Calculated properties

r²SCAN on r²SCAN+rVV10 geometries gives intact adsorbed Si2Cl6 on clean m-ZrO₂(1̄11) (at a coverage of 0.75/nm²) (remark: at best metastable, as a reacted form is lower) a vacuum level with the adsorbate relative to that of the adsorbate-free surface of 0.80 eV. r²SCAN on r²SCAN+rVV10 geometries gives intact adsorbed Ga(iPr)3 on α-cristobalite SiO2(101) with 4.9 single silanols per nm² (coverage 0.61 per nm²) a vacuum level with the adsorbate relative to that of the adsorbate-free surface of 0.13 eV. r²SCAN on r²SCAN+rVV10 geometries predicts that intact adsorbed Hf(NMe2)4 on OH-terminated m-HfO₂(001) (7.6 bridging OH nm⁻²) (at a coverage of 0.95/nm²) (remark: at best metastable, as a reacted form is lower) has a vacuum level with the adsorbate relative to that of the adsorbate-free surface of -0.58 eV.